Crystal; Symmetry; Method; Remark; E_form [eV per atom]
rhombohedral MoNi; R-3m, no. 166; WC; doubtful: it includes the strain energy of another functional's geometry; 0.20